First-principles data

an O vacancy in amorphous InGaZnO4 of low density (5.53 g/cm³), 168-atom sample no. 7; r2SCAN + transition-state theory (remark: a learned potential made the glass; not checked against measurements); E<sub>a</sub> from an Arrhenius fit of the defect diffusivity over 100–400 °C, charge state +2: 1.61 eV; log10 D<sub>0</sub> (cm²/s), q = +2, 100–400 °C: -1.4